{"compound": "splitting of the silicon model compound Si(OH)₃-SiH₂SiH₃ at the Si-Si bond by the OH⁻ anion in water", "system": "microsolvated by 3 extra waters, 1 mol/L etchant, associative route", "method": "ωB97M-V/C-PCM//B3LYP-D4", "remark": "this method missed its lab check", "Gibbs energy barrier at 25 °C (largest rise from the reactants or any minimum reached first) [kJ/mol]": 45.9, "log10 of the Eyring rate per bond in s⁻¹ (25 °C, 1 mol/L of etchant)": 4.8}
{"compound": "Si-O scission by HF with H₃PO₄ (aqueous, SiO₂ modeled as the cluster Si(OH)F₂-OSi(OH)₃)", "system": "associative reaction path, 1 M etchant as a preformed complex, 3 added explicit waters", "method": "LC-ωPBE-D3(BJ)/SMD//B3LYP-D4", "remark": "this method missed its lab check", "Gibbs energy barrier at 25 °C (largest rise from the reactants or any minimum reached first) [kJ/mol]": 41.5, "log10 of the Eyring rate per bond in s⁻¹ (25 °C, 1 mol/L of preassociated etchant)": 5.5}
{"compound": "cleavage of the Zr–O bond of Zr(OSiH₃)₂(OH)–OSiH₃, a molecular model of zirconium silicate, by HF together with H₃O⁺ in water", "system": "3 further explicit waters, etchant at 1 mol/L, its parts already together, a second alternative to the lowest path found, a path on which the metal first binds the new group", "method": "ωB97M-V/SMD//B3LYP-D4", "remark": "this method missed its lab check; the vibrations don't confirm a saddle; the metal has fewer neighbors than in many solids, so may react far more easily than its film; the metal may hold too few waters; ωB97M-V's barriers on metals are below measured ones; forms with a further bridge, which can be much lower, were left out", "Gibbs energy barrier at 25 °C (largest rise from the reactants or any minimum reached first) [kJ/mol]": 47.0}
{"compound": "aqueous hydrolysis of the silicon model compound SiH₂(SiH₃)-SiH₃ at the Si-Si bond", "system": "adduct-free direct route in pure H₂O, 2 explicit waters in addition to the reactants", "method": "ωB97M-V/C-PCM//B3LYP-D4", "remark": "this method missed its lab check", "Gibbs energy barrier at 25 °C (largest rise from the reactants or any minimum reached first) [kJ/mol]": 161.7, "log10 of the Eyring rate per bond in s⁻¹ (25 °C, in pure water)": -15.5}
{"compound": "the aqueous cleavage of the Si-N bond of SiF3-N(SiH3)2 (a cluster model of silicon nitride) by HF", "system": "1 further explicit water, etchant at 1 mol/L, associative path", "method": "ωB97M-V/SMD//B3LYP-D4", "remark": "this method missed its lab check; ωB97M-V's Si-N barriers are far below those from measured etch rates", "Gibbs energy barrier at 25 °C (largest rise from the reactants or any minimum reached first) [kJ/mol]": 59.8, "log10 of the Eyring rate per bond in s⁻¹ (25 °C, 1 mol/L of etchant)": 2.3, "log10 of the second-order Eyring rate constant per bond in L mol⁻¹ s⁻¹ (25 °C, dilute limit)": 2.3}
{"compound": "Si-Ge bond oxidation in SiGe (modeled as a SiF₃-Ge(SiH₃)₃ cluster) by peracetic acid (PAA) in aqueous solution", "system": "3 more waters included explicitly, 1 mol dm⁻³ etchant, oxidation proceeds stepwise", "method": "LC-ωPBE-D3(BJ)/SMD//B3LYP-D4", "remark": "this method missed its lab check; ωB97M-V's barriers for Ge and SiGe are far above those from measured etch rates", "Gibbs energy barrier at 25 °C (largest rise from the reactants or any minimum reached first) [kJ/mol]": 51.9, "log10 of the Eyring rate per bond in s⁻¹ (25 °C, 1 mol/L of etchant)": 3.7}
{"compound": "aqueous cleavage of the Si-O bond of Si(OH)-O at a bridgehead of the cage Si(OSiH2O)3SiH (a cluster model of SiO2) by water (helped by H3PO4)", "system": "3 extra explicit H2O, [etchant] = 1 M, associative alternative to the lowest pathway found", "method": "ωB97M-V/SMD//B3LYP-D4", "remark": "this method missed its lab check", "Gibbs energy barrier at 25 °C (largest rise from the reactants or any minimum reached first) [kJ/mol]": 89.1}
{"compound": "cleavage of the Si–N bond by H₃PO₄ in water for the Si(NH₂)₃-N(CH₃)SiH₃ cluster model of SiCN", "system": "microsolvated by 3 extra waters, 1 mol/L etchant, associative route", "method": "ωB97M-V/SMD//B3LYP-D4", "remark": "this method missed its lab check; probably overstates the barrier, as another protonated group would leave first; ωB97M-V's Si-N barriers are far below those from measured etch rates", "Gibbs energy barrier at 25 °C (largest rise from the reactants or any minimum reached first, even off the path) [kJ/mol]": 62.2, "log10 of the Eyring rate per bond in s⁻¹ (25 °C, 1 mol/L of etchant)": 1.9}
{"compound": "the aqueous oxidation of the Si-B bond of SiF3-BH3⁻ (a cluster model of boron-doped silicon) by peracetic acid", "system": "3 further explicit waters, etchant at 1 mol/L, an alternative to the lowest path found, one-step oxidation", "method": "ωB97M-V/SMD//B3LYP-D4", "remark": "this method missed its lab check", "Gibbs energy barrier at 25 °C (largest rise from the reactants or any minimum reached first) [kJ/mol]": 118.2}
{"compound": "splitting of the silicon model compound Si(OH)₃-SiF₃ at the Si-Si bond by the OH⁻ anion in water", "system": "microsolvated by 3 extra waters, 1 mol/L etchant, associative route", "method": "ωB97M-V/SMD//B3LYP-D4", "remark": "this method missed its lab check; a lower path may exist", "Gibbs energy barrier at 25 °C (largest rise from the reactants or any minimum reached first) [kJ/mol]": 74.7}
{"compound": "Si–O bond cleavage in the silicon oxynitride cluster model Si(OH)₃-OSi(NH₂)₃ by H₃PO₄ in aqueous solution", "system": "microsolvated by 3 extra waters, 1 mol/L etchant, associative route", "method": "ωB97M-V/SMD//B3LYP-D4", "remark": "this method missed its lab check", "Gibbs energy barrier at 25 °C (largest rise from the reactants or any minimum reached first) [kJ/mol]": 66.1, "log10 of the Eyring rate per bond in s⁻¹ (25 °C, 1 mol/L of etchant)": 1.2, "log10 of the second-order Eyring rate constant per bond in L mol⁻¹ s⁻¹ (25 °C, dilute limit)": 5.3}
{"compound": "Si(OSiH₃)₂(OH)–CH₃ + H₃PO₄ (aqueous Si–C cleavage, low-k organosilicate cluster model)", "system": "direct reaction in 1 M etchant without forming an adduct, 3 extra explicit solvent waters", "method": "ωB97M-V/SMD//B3LYP-D4", "remark": "this method missed its lab check", "Gibbs energy barrier at 25 °C (largest rise from the reactants or any minimum reached first) [kJ/mol]": 189.9, "log10 of the Eyring rate per bond in s⁻¹ (25 °C, 1 mol/L of etchant)": -20.5, "log10 of the second-order Eyring rate constant per bond in L mol⁻¹ s⁻¹ (25 °C, dilute limit)": -20.5}
{"compound": "ZrF₃-OSi(OH)₃ + OH⁻ reaction in water (Zr–O bond breaking, Zr silicate cluster model)", "system": "1 M etchant, +3 explicit H2O, hydrolytic cleavage", "method": "PBE0-D3(BJ)/SMD//B3LYP-D4", "remark": "this method missed its lab check; the metal has fewer neighbors than in many solids, so may react far more easily than its film; the metal may hold too few waters; ωB97M-V's barriers on metals are below measured ones; forms with a further bridge, which can be much lower, were left out", "Gibbs energy barrier at 25 °C (largest rise from the reactants or any minimum reached first) [kJ/mol]": 40.0, "log10 of the Eyring rate per bond in s⁻¹ (25 °C, 1 mol/L of etchant)": 5.8}
{"compound": "aqueous cleavage of the Si-H bond of SiH(NH2)2-H (a cluster model of hydrogen-rich nitride or polysilazane) by water", "system": "in neat water with 3 additional explicit waters, associative route", "method": "ωB97M-V/SMD//B3LYP-D4", "remark": "this method missed its lab check; another path, with a much lower barrier, may be taken instead", "Gibbs energy barrier at 25 °C (largest rise from the reactants or any minimum reached first) [kJ/mol]": 71.2, "log10 of the Eyring rate per bond in s⁻¹ (25 °C, in pure water)": 0.3}
{"compound": "Si–N bond-breaking reaction between HCl and Si(NH₂)₂F-NHSiH₃ (silicon nitride in the cluster approximation) under aqueous conditions", "system": "reactants plus 3 explicit H2O, preformed etchant complex conc. 1 M, associative mechanism, alt. to lowest path found", "method": "DLPNO-CCSD(T)/CBS//B3LYP-D4 plus ωB97M-V/SMD solvation", "remark": "this method missed its lab check; ωB97M-V's Si-N barriers are far below those from measured etch rates", "Gibbs energy barrier at 25 °C (largest rise from the reactants or any minimum reached first) [kJ/mol]": 77.3}
{"compound": "aqueous cleavage of the Si-Sb bond of Si(OH)3-SbH2 (a cluster model of antimony-doped silicon) by F⁻", "system": "microsolvated by 3 extra waters, 1 mol/L etchant, associative route", "method": "DLPNO-CCSD(T)/CBS//B3LYP-D4 plus ωB97M-V/SMD solvation", "remark": "this method missed its lab check", "Gibbs energy barrier at 25 °C (largest rise from the reactants or any minimum reached first) [kJ/mol]": 43.3, "log10 of the Eyring rate per bond in s⁻¹ (25 °C, 1 mol/L of etchant)": 5.2}